DFT results

Experiment gives Ge (Fd-3m) a density of 5.3267 g/cm³ (diamond, 300 K) and a = 5.66 Å (298 K).
Task: estimate the PBE result for Ge.
Answer: density 5.050 g cm⁻³, average nearest-neighbor distance ⟨dNN⟩ 2.494 Å, lattice parameter a 5.760 Å and mean bond length between the Ge site and its 4 nearest neighbours 2.494 Å